Simulation summary

compound & symmetry & method & isochoric specific heat at 298 K [J/(g K)] \\
\hline
orthorhombic ScCuBaSeS$_2$ & #63 & r2SCAN meta-GGA & 0.362 \\